First-principles data

Compound  Symmetry  Case  Functional  Remark  Substitution energy [eV]
beta-TaNO  -  Zn at the Ta position (ZnTa), substituted fraction x = 1/8  r²SCAN+D3(BJ)  -  8.2
ScVAu₄  P4/mmm  Ag at the Au position (Ag_Au) (next to 5 Au, 4 Sc and 1 V), substituted fraction x = 1/16  r²SCAN+rVV10  doubtful: it includes the strain energy of another functional's geometry  0.7